harmonic transition-state theory on rev-vdW-DF2 predicts that CCHCHCHCC* + O* -> CCCHCHCC* + OH* on Rh (100) (remark: this method missed its lab check on barriers) has a log10 of the forward rate coefficient in s⁻¹ per surface site at 200 °C, for unit coverages of the reactants of -1.8, a log10 of the forward rate coefficient in s⁻¹ per surface site at 300 °C, for unit coverages of the reactants of 0.8, a log10 of the forward rate coefficient in s⁻¹ per surface site at 400 °C, for unit coverages of the reactants of 2.6 and a 300 °C reverse rate constant per site at unit coverages, log10(k/s⁻¹) of -0.4.
harmonic transition-state theory on RPBE//rev-vdW-DF2 predicts that the surface reaction CH$_3$C(C)CH* → CH$_3$CC* + CH* on θ-phase CuAl$_2$(101) (Al/Cu termination) has a base-10 logarithm of the forward reaction rate constant in s⁻¹ at 200 °C of -4.2, a base-10 logarithm of the forward reaction rate constant in s⁻¹ at 300 °C of -1.2, a base-10 logarithm of the forward reaction rate constant in s⁻¹ at 400 °C of 0.9 and a 300 °C reverse rate constant per site at unit coverages, log10(k/s⁻¹) of 8.1.
harmonic transition-state theory on rev-vdW-DF2 gives the reaction Co(iPr-amd)2* → Co(iPr-amd)* + iPr-amd* on Si-terminated CoSi2(111) precovered with 2.0 N(CH3)2 per nm² (1.49 nm² cell, iPr-amd: N,N'-diisopropylacetamidinate) (remark: this method missed its lab check on clean surfaces' barriers; a lower path may have been missed; only an estimate, as no saddle converged; may be too fast, as any rise to the separated fragments isn't counted) a base-10 logarithm of the forward reaction rate constant in s⁻¹ at 200 °C of 3.0, a base-10 logarithm of the forward reaction rate constant in s⁻¹ at 300 °C of 4.2, a base-10 logarithm of the forward reaction rate constant in s⁻¹ at 400 °C of 5.1 and a log10 of the reactive sticking coefficient at 300 °C, neglecting site blocking by the layer of -3.9.
harmonic transition-state theory on r2SCAN+rVV10//rev-vdW-DF2 predicts that the reaction Mo(CH2CHCH2)Cp(CO)2* + O* → MoCp(CO)2* + CH2CH(CH2)O* on Mo(321) (remark: the same calculation in rev-vdW-DF2 missed its lab check on barriers; an adsorbate's ring lies on the surface, and has nearly left its metal; the path may rise further; the barrier may be far too high, as the path may not begin at the reactant's lowest pose; only an estimate, as no saddle converged) has a log10 of the forward rate coefficient in s⁻¹ per surface site at 200 °C, for unit coverages of the reactants of -7.7, a log10 of the forward rate coefficient in s⁻¹ per surface site at 300 °C, for unit coverages of the reactants of -4.0 and a log10 of the forward rate coefficient in s⁻¹ per surface site at 400 °C, for unit coverages of the reactants of -1.4.
harmonic transition-state theory on r2SCAN+rVV10//rev-vdW-DF2 gives the reaction Ni(iPr-amd)2* → Ni(iPr-amd)* + iPr-amd* on Ni/Si-terminated NiSi(111) precovered with 2.6 Si per nm² (1.54 nm² cell, iPr-amd: N,N'-diisopropylacetamidinate) (remark: the same calculation in rev-vdW-DF2 missed its lab check on clean surfaces' barriers; the surface itself rearranges; the layer rearranges into a higher form than its reference, and a lower one may exist; the path may rise further; only an estimate, as no saddle converged; may be too fast, as any rise to the separated fragments isn't counted) a base-10 logarithm of the forward reaction rate constant in s⁻¹ at 200 °C of -2.8, a base-10 logarithm of the forward reaction rate constant in s⁻¹ at 300 °C of 0.1 and a base-10 logarithm of the forward reaction rate constant in s⁻¹ at 400 °C of 2.1.
harmonic transition-state theory on rev-vdW-DF2 predicts that decomposition of surface-bound BH$_2$OC(CH$_3$)(CHC(CH$_3$)(O)) to adsorbed acetylacetonate and adsorbed BH$_2$ on ruthenium (10$\bar{1}$5) (acac: acetylacetonate) (remark: this method missed its lab check on barriers; a lower, chelated state may have been missed) has a base-10 logarithm of the forward reaction rate constant in s⁻¹ at 200 °C of 6.7, a base-10 logarithm of the forward reaction rate constant in s⁻¹ at 300 °C of 8.0 and a base-10 logarithm of the forward reaction rate constant in s⁻¹ at 400 °C of 8.9.
harmonic transition-state theory on rev-vdW-DF2 predicts that the elementary step AlI$_2$* → AlI* + I* on D0₂₃-type ZrAl$_3$(110) with Al termination (remark: this method missed its lab check on barriers) has a base-10 logarithm of the forward reaction rate constant in s⁻¹ at 200 °C of 10.7, a base-10 logarithm of the forward reaction rate constant in s⁻¹ at 300 °C of 11.0, a base-10 logarithm of the forward reaction rate constant in s⁻¹ at 400 °C of 11.2 and a 300 °C reverse rate constant per site at unit coverages, log10(k/s⁻¹) of 11.6.
harmonic transition-state theory on r2SCAN+rVV10//rev-vdW-DF2 predicts that the loss of one F atom from adsorbed ZnF$_2$ to the Pt(111) surface, leaving ZnF* and F* (remark: the same calculation in rev-vdW-DF2 missed its lab check on barriers) has a base-10 logarithm of the forward reaction rate constant in s⁻¹ at 200 °C of 8.6, a base-10 logarithm of the forward reaction rate constant in s⁻¹ at 300 °C of 9.2, a base-10 logarithm of the forward reaction rate constant in s⁻¹ at 400 °C of 9.7, a 300 °C reverse rate constant per site at unit coverages, log10(k/s⁻¹) of 10.8 and a log10 of the fraction of gas-phase collisions with the surface that lead to reaction at 300 °C of 0.0.
harmonic transition-state theory on optB88-vdW//rev-vdW-DF2 predicts that the reaction SiF* → F* + Si* on Si-terminated tetragonal WSi2(112) precovered with 16.9 Si per nm² (in-plane cell area 1.24 nm²) (remark: the same calculation in rev-vdW-DF2 missed its lab check on clean surfaces' barriers; the surface itself rearranges; the layer rearranges into a lower form than its reference; the layer has a lower arrangement that the search missed; counts from the reactant's rearranged layer) has a base-10 logarithm of the forward reaction rate constant in s⁻¹ at 200 °C of -2.6, a base-10 logarithm of the forward reaction rate constant in s⁻¹ at 300 °C of 0.1 and a base-10 logarithm of the forward reaction rate constant in s⁻¹ at 400 °C of 2.0.
harmonic transition-state theory on rev-vdW-DF2 predicts that TiI4* dissociation into TiI3* and I* on Al-terminated Al3Ti(110) with 17.9 preadsorbed Ti atoms per nm² (1.4 nm² cell) (remark: this method missed its lab check on clean surfaces' barriers; the program warned about an electronic state; it may split as it lands; may be too fast, as any rise to the separated fragments isn't counted) has a base-10 logarithm of the forward reaction rate constant in s⁻¹ at 200 °C of 12.2, a base-10 logarithm of the forward reaction rate constant in s⁻¹ at 300 °C of 12.3 and a base-10 logarithm of the forward reaction rate constant in s⁻¹ at 400 °C of 12.3.
harmonic transition-state theory on rev-vdW-DF2 predicts that the reaction Ru(cyclo[CCHCHCHCHCH])(chd)* → Ru(chd)* + cyclo[CCHCHCHCHCH]* on Al/Ru-terminated RuAl(110) (chd: 1,3-cyclohexadiene) (remark: this method missed its lab check on barriers; an adsorbate's ring lies on the surface, and has nearly left its metal) has a base-10 logarithm of the forward reaction rate constant in s⁻¹ at 200 °C of -0.7, a base-10 logarithm of the forward reaction rate constant in s⁻¹ at 300 °C of 1.6 and a base-10 logarithm of the forward reaction rate constant in s⁻¹ at 400 °C of 3.3.
harmonic transition-state theory on rev-vdW-DF2 predicts that the reaction MoCl4* → MoCl3* + Cl* on Si-terminated Mo3Si(110) precovered with 14.8 H per nm² (1.35 nm² cell) (remark: this method missed its lab check on clean surfaces' barriers; an adsorbed state may be short-lived; the saddle has no imaginary mode on a rigid slab; the layer rearranges into a higher form than its reference, and a lower one may exist; may be too fast, as any rise to the separated fragments isn't counted) has a base-10 logarithm of the forward reaction rate constant in s⁻¹ at 200 °C of 7.9, a base-10 logarithm of the forward reaction rate constant in s⁻¹ at 300 °C of 8.7 and a base-10 logarithm of the forward reaction rate constant in s⁻¹ at 400 °C of 9.3.
harmonic transition-state theory on RPBE//rev-vdW-DF2 predicts that O$_2$(ad) → 2 O(ad) on the Me-amd-precovered Ir(111) surface, 2.5 Me-amd per nm² (1.61 nm² cell, Me-amd: N,N'-dimethylacetamidinate) (remark: an adsorbed state may be short-lived) has a base-10 logarithm of the forward reaction rate constant in s⁻¹ at 200 °C of 12.3, a base-10 logarithm of the forward reaction rate constant in s⁻¹ at 300 °C of 12.4 and a base-10 logarithm of the forward reaction rate constant in s⁻¹ at 400 °C of 12.5.
harmonic transition-state theory on rev-vdW-DF2 predicts that the reaction Al(Me-amd)(C2H5)* → Al(C2H5)* + Me-amd* on Al-terminated NiAl(100) (Me-amd: N,N'-dimethylacetamidinate) (remark: this method missed its lab check on barriers) has a base-10 logarithm of the forward reaction rate constant in s⁻¹ at 200 °C of 5.0, a base-10 logarithm of the forward reaction rate constant in s⁻¹ at 300 °C of 6.6, a base-10 logarithm of the forward reaction rate constant in s⁻¹ at 400 °C of 7.7 and a 300 °C reverse rate constant per site at unit coverages, log10(k/s⁻¹) of 4.8.
harmonic transition-state theory on rev-vdW-DF2 gives the elementary step CH$_3$CH$_2$CH$_2$CH$_3$* → CH$_3$CH$_2$CH$_2$CH$_2$* + H* on the Si-terminated (210) surface of HfSi (cell with b < c < a) (remark: this method missed its lab check on barriers) a base-10 logarithm of the forward reaction rate constant in s⁻¹ at 200 °C of 2.9, a base-10 logarithm of the forward reaction rate constant in s⁻¹ at 300 °C of 4.5, a base-10 logarithm of the forward reaction rate constant in s⁻¹ at 400 °C of 5.6, a 300 °C reverse rate constant per site at unit coverages, log10(k/s⁻¹) of 9.4 and a log10 of the fraction of gas-phase collisions with the surface that lead to reaction at 300 °C of -7.0.
harmonic transition-state theory on optB88-vdW//rev-vdW-DF2 gives Si$_3$H$_8$* → SiH$_3$SiHSiH$_3$* + H* on δ-Ni$_2$Si(100) (b < a < c), Ni-terminated, 5.7 Cl nm⁻² precoverage (in-plane cell area 1.05 nm²) (remark: the same calculation in rev-vdW-DF2 missed its lab check on clean surfaces' barriers; an adsorbed state may be short-lived; it may split as it lands) a base-10 logarithm of the forward reaction rate constant in s⁻¹ at 200 °C of 8.7, a base-10 logarithm of the forward reaction rate constant in s⁻¹ at 300 °C of 9.3 and a base-10 logarithm of the forward reaction rate constant in s⁻¹ at 400 °C of 9.8.
harmonic transition-state theory on optB88-vdW//rev-vdW-DF2 predicts that CH$_3$CH$_2$CHC(ads) → CH$_3$CHCHC(ads) + H(ads) on tetragonal MoSi$_2$(110) (Mo/Si termination) (remark: the same calculation in rev-vdW-DF2 missed its lab check on barriers) has a base-10 logarithm of the forward reaction rate constant in s⁻¹ at 200 °C of 6.0, a base-10 logarithm of the forward reaction rate constant in s⁻¹ at 300 °C of 7.1, a base-10 logarithm of the forward reaction rate constant in s⁻¹ at 400 °C of 7.9 and a 300 °C reverse rate constant per site at unit coverages, log10(k/s⁻¹) of 6.4.
harmonic transition-state theory on optB88-vdW//rev-vdW-DF2 gives the reaction SiH2I2* → SiHI2* + H* on Si/Ti-terminated C54-TiSi2(131) (axes a < b < c) (remark: the same calculation in rev-vdW-DF2 missed its lab check on barriers; an adsorbate has partly split; it probably has a faster way to split) a base-10 logarithm of the forward reaction rate constant in s⁻¹ at 200 °C of 9.6, a base-10 logarithm of the forward reaction rate constant in s⁻¹ at 300 °C of 10.3 and a base-10 logarithm of the forward reaction rate constant in s⁻¹ at 400 °C of 10.7.
harmonic transition-state theory on optB88-vdW//rev-vdW-DF2 predicts that the reaction Rh(CH2CHCH2)(CO)2* → Rh(CO)2* + CH2CHCH2* on Si-terminated MnP-type RhSi(011) (axes b < a < c) precovered with 3.8 CH2CHCH2 per nm² (in-plane cell area 1.58 nm²) (remark: the same calculation in rev-vdW-DF2 missed its lab check on clean surfaces' barriers; the layer has a lower arrangement that the search missed; the saddle has no imaginary mode on a rigid slab; the surface itself rearranges; may be too fast, as any rise to the separated fragments isn't counted) has a base-10 logarithm of the forward reaction rate constant in s⁻¹ at 200 °C of 11.4, a base-10 logarithm of the forward reaction rate constant in s⁻¹ at 300 °C of 12.0 and a base-10 logarithm of the forward reaction rate constant in s⁻¹ at 400 °C of 12.4.
harmonic transition-state theory on rev-vdW-DF2 gives the reaction Co(iPr-amd)2* → Co(CH3CH(CH2)NC(CH3)NCH(CH3)CH3)(iPr-amd)* + H* on Co/Si-terminated CoSi(100) precovered with 2.6 CH3 per nm² (1.56 nm² cell, iPr-amd: N,N'-diisopropylacetamidinate) (remark: this method missed its lab check on clean surfaces' barriers; a bond is so stretched that an adsorbate may be little more than its pieces; may be too fast, as any rise to the separated fragments isn't counted) a base-10 logarithm of the forward reaction rate constant in s⁻¹ at 200 °C of 3.7, a base-10 logarithm of the forward reaction rate constant in s⁻¹ at 300 °C of 5.4 and a base-10 logarithm of the forward reaction rate constant in s⁻¹ at 400 °C of 6.6.
harmonic transition-state theory on optB88-vdW//rev-vdW-DF2 predicts that the elementary step HN(CH$_3$)$_2$* → N(CH$_3$)$_2$* + H* at the Si/Ti-terminated (0001) surface of Ti$_5$Si$_3$ (remark: the same calculation in rev-vdW-DF2 missed its lab check on barriers; the program warned about an electronic state) has a base-10 logarithm of the forward reaction rate constant in s⁻¹ at 200 °C of 6.9, a base-10 logarithm of the forward reaction rate constant in s⁻¹ at 300 °C of 8.0, a base-10 logarithm of the forward reaction rate constant in s⁻¹ at 400 °C of 8.9, a 300 °C reverse rate constant per site at unit coverages, log10(k/s⁻¹) of -5.9 and a log10 of the fraction of gas-phase collisions with the surface that lead to reaction at 300 °C of 0.0.
harmonic transition-state theory on rev-vdW-DF2 gives the SiH$_3$CH$_3$* → SiH$_2$CH$_3$* + H* step on Si-terminated NbSi$_2$(10$\bar{1}$2) at a CH$_3$ precoverage of 7.8 nm⁻² (in-plane cell area 1.53 nm²) (remark: this method missed its lab check on clean surfaces' barriers; the surface itself rearranges; the barrier may be far too high, as the path may not begin at the reactant's lowest pose; the layer rearranges into a higher form than its reference, and a lower one may exist; may include a further rebuilding of the surface) a base-10 logarithm of the forward reaction rate constant in s⁻¹ at 200 °C of 7.3, a base-10 logarithm of the forward reaction rate constant in s⁻¹ at 300 °C of 7.8 and a base-10 logarithm of the forward reaction rate constant in s⁻¹ at 400 °C of 8.1.